Computed values

The (01-13) surface of ScAl2C2 (P-3m1) was studied in r²SCAN+D4, where its work function equals 3.4 eV.

NaRhGeO4 (P21/m) (temperature: 300) was studied in r²SCAN, where its lattice thermal conductivity in its best direction at 300 K by the Boltzmann equation in r2SCAN equals 18.10 W/(m K), its mean lattice thermal conductivity with one isotope of each element at 300 K by the Boltzmann equation in r2SCAN equals 12.29 W/(m K), its share of the heat-carrying phonons' scattering that is by four-phonon collisions at 300 K by the Boltzmann equation in r2SCAN equals 14.6 %, its free path beyond which half of the heat is carried at 300 K by the Boltzmann equation in r2SCAN equals 27.2 nm, its lattice thermal conductivity along a at 300 K by the Boltzmann equation in r2SCAN equals 18.09 W/(m K) and its lattice thermal conductivity along b at 300 K by the Boltzmann equation in r2SCAN equals 15.67 W/(m K).

MgAl$_{2}$Se$_{4}$ (I$\bar{4}$2m, No. 121) (bands: hse06, direction: fastest, kelvin: 300, field: 100, length: 50) was studied in ensemble Monte Carlo (on r²SCAN's valleys corrected by HSE06), where its electron mobility along the field by Monte Carlo equals 500 cm²/(V s).

PbTa2O6 (P4/mmm) was studied in G₀W₀@r²SCAN, with spin-orbit coupling where it matters, averaged at 300 K, over all directions, where its mean electron mass by G0W0 equals 0.48 mₑ.

Si$_{4}$BC$_{4}$P (R3m, No. 160) was studied in HSE, where its computed band gap equals 1.6 eV.

Within r²SCAN+rVV10, for the best-conducting or the mean polarisation, Sr$_{3}$Ag$_{8}$TiNb$_{3}$O$_{13}$ (C2, No. 5) (wavelength: 633, thickness: 10) (remark: above a zero of ε1 at 0.60 eV that is too damped to count) is found to have an energy of the lowest plasmon for the best-conducting or the mean polarisation of 2.21 eV.

Os$_{4}$AlSi$_{3}$ (Im$\bar{3}$m, No. 229) was studied in GGA-PBEsol, where its density equals 14.20 g/cm³, its energy above competing phases equals 18 meV/atom and its states at Fermi level equals 0.33 per eV per atom.

Nb$_{2}$VO$_{3}$ (P4/mmm, No. 123) was studied in r²SCAN+U, where its formation energy equals -2.1 eV per atom.

Within r²SCAN, ZnBe3Te4 (P-43m) is found to have a volume of 24 Å³ per atom.

Within r²SCAN+rVV10, Cs$_{5}$As$_{6}$I (P$\bar{6}$m2, No. 187) is found to have a formation energy of -0.7 eV per atom.

Within r²SCAN, the BaPbLa$_{2}$Ga$_{2}$O$_{8}$ (011) surface (P2$_{1}$, No. 4) is found to have a surface energy of 0.9 J/m².

Within Boltzmann equation in r²SCAN, HfGeO$_{4}$ (I4$_{1}$/amd, No. 141) (temperature: 300) is found to have a mean lattice thermal conductivity at 300 K by the Boltzmann equation in r2SCAN of 12.95 W/(m K), a lattice thermal conductivity in its worst direction at 300 K by the Boltzmann equation in r2SCAN of 12.25 W/(m K), a ratio of the best direction's lattice thermal conductivity to the worst's at 300 K by the Boltzmann equation in r2SCAN of 1.17, a mean width of the phonons, as a share of their frequency, at 300 K by the Boltzmann equation in r2SCAN of 1.37 % and a share of the lattice thermal conductivity that is tunnelling between modes at 300 K by the Boltzmann equation in r2SCAN of 2.86 %.